{"compound": "C9H14EuN3O10S3", "space_group": "P-1", "method": "r2SCAN+rVV10 shifted to the HSE06 gap", "n (λ = 589 nm, E at 41° to b)": 1.76, "principal index of refraction at λ = 589 nm with vibration direction 36° from c": 1.98, "n(589 nm) at 35° from the a axis": 2.29}
{"compound": "TiCoIr2", "space_group": "P4/mmm", "method": "DFT-r2SCAN", "N(EF) including spin-orbit coupling [per eV per atom]": 0.73, "SOC-corrected cohesive energy [eV/atom]": 6.12}
{"compound": "Y6Mg5Sn", "space_group": "Cmmm", "method": "DFT-r2SCAN", "heat of formation [eV/atom]": -0.25}
{"compound": "alpha-LiAlO2", "space_group": "R-3m", "method": "DFT-r2SCAN", "mean net atomic charge of Li from Bader analysis [e]": 0.90, "mean net atomic charge of Al from Bader analysis [e]": 2.58, "mean net atomic charge of O from Bader analysis [e]": -1.74}
{"compound": "SrCu2Ga", "space_group": "P63/mmc", "method": "DFT-r2SCAN", "g(EF) [per eV per atom]": 0.39}
{"compound": "BaNb3O7N", "space_group": "Cm", "method": "DFT-r2SCAN", "B/G": 3.09, "longitudinal speed of sound [km s⁻¹]": 5.86, "S-wave velocity VS [km s⁻¹]": 2.79, "average speed of sound [km s⁻¹]": 3.14, "Debye characteristic temperature [K]": 379, "glass limit of κ_lat [W/m·K]": 1.0}
{"compound": "Cs4WF10", "space_group": "I4", "method": "r2SCAN shifted to the HSE06 gap", "long-wavelength refractive index": 1.50, "electronic contribution to the dielectric constant": 2.24, "real part of the complex refractive index at 589 nm": 1.51, "Δn (long-wavelength limit)": 0.014, "refractive-index anisotropy at 589 nm": 0.015, "Abbe number Vd": 59}
{"compound": "Y3Ni2Rh7", "space_group": "R-3m", "method": "DFT-r2SCAN", "reflectance at a wavelength of 450 nm [%]": 61, "reflectance at a wavelength of 550 nm [%]": 66, "reflectance at a wavelength of 633 nm [%]": 68, "reflectance at a wavelength of 650 nm [%]": 68}
{"compound": "fully lithiated graphite (LiC6)", "method": "DFT-r2SCAN", "average Bader volume per Li atom [Å³]": 3.2, "average Bader volume per C atom [Å³]": 9.3}
{"compound": "Pd8Ge2Bi", "space_group": "C2/m", "method": "DFT-r2SCAN", "magnitude of e²qQ/h at the Bi site [MHz]": 328, "frequency of the uppermost Bi NQR line [MHz]": 53.8}
{"compound": "Cs2KRuO4", "space_group": "I-4", "method": "DFT-HSE06", "calculated direct band gap [eV]": 2.40}
{"compound": "Zr3InN", "space_group": "R-3c", "method": "DFT-r2SCAN", "magnitude of e²qQ/h at the In site [MHz]": 72.3, "frequency of the uppermost In NQR line [MHz]": 12.1, "nitrogen electric field gradient (Vzz) [×10²¹ V/m²]": 0.32, "(Vxx − Vyy)/Vzz at the N site": 0.00, "magnitude of e²qQ/h at the N site [MHz]": 0.156, "frequency of the uppermost N NQR line [MHz]": 0.117}